First-principles data

Within harmonic transition-state theory on r²SCAN+rVV10//rev-vdW-DF2, the reaction Ru(C2H5)Cp(CO)2* + O* → Ru(C2H5)Cp(CO)* + CO2* on Ru(10-15) (remark: the same calculation in rev-vdW-DF2 missed its lab check on barriers; a lower path, on which other bonds change too, may exist; a much lower path may exist) is found to have a log10 of the site-normalized forward rate constant in s⁻¹ at unit coverages, 200 °C of -10.7, a log10 of the site-normalized forward rate constant in s⁻¹ at unit coverages, 300 °C of -6.5, a log10 of the site-normalized forward rate constant in s⁻¹ at unit coverages, 400 °C of -3.6 and a common logarithm of the rate constant of the back reaction in s⁻¹ per site, at 300 °C and unit coverages of -15.1.
Within harmonic transition-state theory on r²SCAN+rVV10//rev-vdW-DF2, the reaction Ir(acac)(CO)2* → Ir(CH3C(O)CHC(CH2)O)(CO)2* + H* on Si-terminated IrSi(011) (axes b < a < c) (acac: acetylacetonate) (remark: the same calculation in rev-vdW-DF2 missed its lab check on barriers) is found to have a log10 k_fwd (s⁻¹) at 200 °C of 9.6, a log10 k_fwd (s⁻¹) at 300 °C of 10.0, a log10 k_fwd (s⁻¹) at 400 °C of 10.2 and a log10 of the reactive sticking probability at 300 °C of 0.0.
the reaction Rh(C2H4)2(Cp)* + O* → Rh(cyclo[CCHCHCHCH])(C2H4)2* + OH* on Rh(111) precovered with 10.2 O per nm² (simulation cell of 1.57 nm² in the surface plane) was studied in harmonic transition-state theory on rev-vdW-DF2 (remark: this method missed its lab check on clean surfaces' barriers; includes a transfer of charge that depends on the cell, and is probably overstated; may be too fast, as any rise to the separated fragments isn't counted), where its log10 of the site-normalized forward rate constant in s⁻¹ at unit coverages, 200 °C equals 2.3, its log10 of the site-normalized forward rate constant in s⁻¹ at unit coverages, 300 °C equals 4.1 and its log10 of the site-normalized forward rate constant in s⁻¹ at unit coverages, 400 °C equals 5.4.
Within harmonic transition-state theory on r²SCAN+rVV10//rev-vdW-DF2, the elementary step MoO2Br* + * → MoO2* + Br* on Mo(321) (remark: the same calculation in rev-vdW-DF2 missed its lab check on barriers) is found to have a log10 k_fwd (s⁻¹) at 200 °C of 12.3, a log10 k_fwd (s⁻¹) at 300 °C of 12.4, a log10 k_fwd (s⁻¹) at 400 °C of 12.4 and a common logarithm of the rate constant of the back reaction in s⁻¹ per site, at 300 °C and unit coverages of 4.2.
splitting of chemisorbed CH3CHCH2 into adsorbed CH3CHCH and a hydrogen adatom on Si-terminated WSi2(112) with the tetragonal structure was studied in harmonic transition-state theory on optB88-vdW//rev-vdW-DF2 (remark: the same calculation in rev-vdW-DF2 missed its lab check on barriers), where its log10 k_fwd (s⁻¹) at 200 °C equals 2.0, its log10 k_fwd (s⁻¹) at 300 °C equals 3.9, its log10 k_fwd (s⁻¹) at 400 °C equals 5.2, its common logarithm of the rate constant of the back reaction in s⁻¹ per site, at 300 °C and unit coverages equals 1.3 and its log10 of the reactive sticking probability at 300 °C equals -2.9.
Within harmonic transition-state theory on optB88-vdW//rev-vdW-DF2, the reaction CH2CNH* → CH2CN* + H* on Al-terminated RuAl(100) (remark: the same calculation in rev-vdW-DF2 missed its lab check on barriers) is found to have a log10 k_fwd (s⁻¹) at 200 °C of -1.3, a log10 k_fwd (s⁻¹) at 300 °C of 1.4, a log10 k_fwd (s⁻¹) at 400 °C of 3.2, a common logarithm of the rate constant of the back reaction in s⁻¹ per site, at 300 °C and unit coverages of 0.7 and a log10 of the reactive sticking probability at 300 °C of 0.0.
cyclo[C(CHCH2)CHCHCHCH]* → cyclo[C(CHCH)CHCHCHCH]* + H* on Ir(111) was studied in harmonic transition-state theory on rev-vdW-DF2 (remark: this method missed its lab check on barriers), where its log10 k_fwd (s⁻¹) at 200 °C equals 6.8, its log10 k_fwd (s⁻¹) at 300 °C equals 8.0, its log10 k_fwd (s⁻¹) at 400 °C equals 8.8 and its common logarithm of the rate constant of the back reaction in s⁻¹ per site, at 300 °C and unit coverages equals 7.3.
the reaction Rh(cyclo[CCHCHCHCH])(C2H4)2* → Rh(C2H4)2* + cyclo[CCHCHCHCH]* on Si-terminated MnP-type RhSi(011) (axes b < a < c) was studied in harmonic transition-state theory on RPBE//rev-vdW-DF2 (remark: the saddle has no imaginary mode on a rigid slab; the barrier may be too low, as DFT didn't follow the whole path), where its log10 k_fwd (s⁻¹) at 200 °C equals 2.9, its log10 k_fwd (s⁻¹) at 300 °C equals 4.5, its log10 k_fwd (s⁻¹) at 400 °C equals 5.7 and its common logarithm of the rate constant of the back reaction in s⁻¹ per site, at 300 °C and unit coverages equals -0.6.
the reaction C2H2* → 2 CH* on Si-terminated C49-TiSi2(021) (axes a < c < b) was studied in harmonic transition-state theory on RPBE//rev-vdW-DF2, where its log10 k_fwd (s⁻¹) at 200 °C equals 5.6, its log10 k_fwd (s⁻¹) at 300 °C equals 7.0, its log10 k_fwd (s⁻¹) at 400 °C equals 7.9, its common logarithm of the rate constant of the back reaction in s⁻¹ per site, at 300 °C and unit coverages equals 0.0 and its log10 of the reactive sticking probability at 300 °C equals 0.0.
the reaction MoOBr2* → MoBr2* + O* on Si-terminated hexagonal MoSi2(10-11) was studied in harmonic transition-state theory on RPBE//rev-vdW-DF2, where its log10 k_fwd (s⁻¹) at 200 °C equals 3.2, its log10 k_fwd (s⁻¹) at 300 °C equals 4.9, its log10 k_fwd (s⁻¹) at 400 °C equals 6.1 and its common logarithm of the rate constant of the back reaction in s⁻¹ per site, at 300 °C and unit coverages equals 5.2.
the reaction CHNH2* → CNH2* + H* on Ni/Si-terminated NiSi(111) was studied in harmonic transition-state theory on r²SCAN+rVV10//rev-vdW-DF2 (remark: the same calculation in rev-vdW-DF2 missed its lab check on barriers), where its log10 k_fwd (s⁻¹) at 200 °C equals 0.0, its log10 k_fwd (s⁻¹) at 300 °C equals 2.5, its log10 k_fwd (s⁻¹) at 400 °C equals 4.3 and its common logarithm of the rate constant of the back reaction in s⁻¹ per site, at 300 °C and unit coverages equals 3.7.
Within harmonic transition-state theory on r²SCAN+rVV10//rev-vdW-DF2, the reaction Al(CH3CH(CH2)CH3)(Me-amd)* → Al(Me-amd)* + CH3CH(CH2)CH3* on Al/Ir-terminated IrAl(110) (Me-amd: N,N'-dimethylacetamidinate) (remark: the same calculation in rev-vdW-DF2 missed its lab check on barriers) is found to have a log10 k_fwd (s⁻¹) at 200 °C of 5.1, a log10 k_fwd (s⁻¹) at 300 °C of 6.6, a log10 k_fwd (s⁻¹) at 400 °C of 7.7 and a common logarithm of the rate constant of the back reaction in s⁻¹ per site, at 300 °C and unit coverages of 3.3.